Simulation summary

r2SCAN gives ZrSiS4 (space group I41/amd) a Hill-averaged shear modulus GH of 43.78 GPa, an E_Hill of 112.6 GPa, an elastic stiffness c11 of 142.5 GPa, an elastic stiffness c12 of 30.96 GPa and an elastic stiffness c13 of 62.02 GPa.
PET-OMat-S (machine-learned potential) gives Mo₅Mn₃ (space group P4/mmm) a Hill-averaged shear modulus GH of 55.72 GPa, an E_Hill of 150.1 GPa, an elastic stiffness c11 of 225.4 GPa, an elastic stiffness c12 of 124.3 GPa, an elastic stiffness c13 of 121.4 GPa and an elastic stiffness c33 of 288.6 GPa.
MACE-MPA-0 (machine-learned potential) gives Cr₂Nb₂C₃ (space group C2/m) a Hill-averaged shear modulus GH of 132.1 GPa, an E_Hill of 337.9 GPa, a Hill-averaged Poisson ratio of 0.280, a longitudinal sound speed in the polycrystalline material of 7.800 km s⁻¹, a polycrystalline shear wave velocity of 4.315 km s⁻¹ and a θD^el of 645.5 K.
PET-OMat-S (machine-learned potential) predicts that Pt₇Ni₄ (space group P-1) has a Hill-averaged shear modulus GH of 71.85 GPa, an E_Hill of 194.3 GPa, a Hill-averaged Poisson ratio of 0.352, a longitudinal sound speed in the polycrystalline material of 4.277 km s⁻¹, a polycrystalline shear wave velocity of 2.044 km s⁻¹ and a θD^el of 283.6 K.
MACE-MPA-0 (machine-learned potential) predicts that Cs4CdZnSn2 (space group C2/m) (on the lattice of Rb4CdZnSn2) has a Hill-averaged shear modulus GH of 6.00 GPa, an E_Hill of 16.06 GPa, a Hill-averaged Poisson ratio of 0.338, a longitudinal sound speed in the polycrystalline material of 2.274 km s⁻¹, a polycrystalline shear wave velocity of 1.125 km s⁻¹ and a θD^el of 108.6 K.
PBEsol predicts that Lu₃O₄I (space group P4/mmm) (on the lattice of Lu3O4At) has a Hill-averaged shear modulus GH of 23.06 GPa, an E_Hill of 62.06 GPa, an elastic stiffness c11 of 189.5 GPa, an elastic stiffness c12 of 67.88 GPa and an elastic stiffness c13 of 18.44 GPa.
SevenNet-0 (machine-learned potential) gives Ba6InBiSb (space group P-6) a Hill-averaged shear modulus GH of 7.11 GPa, an E_Hill of 19.05 GPa, an elastic stiffness c11 of 30.51 GPa, an elastic stiffness c12 of 18.13 GPa, an elastic stiffness c13 of 15.52 GPa and an elastic stiffness c33 of 22.30 GPa.
MACE-MPA-0 (machine-learned potential) predicts that HgMg₃S₃Te (space group P3m1) has a Hill-averaged shear modulus GH of 15.24 GPa, an E_Hill of 41.22 GPa, an elastic stiffness c11 of 68.08 GPa, an elastic stiffness c12 of 37.03 GPa, an elastic stiffness c13 of 33.50 GPa and an elastic stiffness c33 of 74.48 GPa.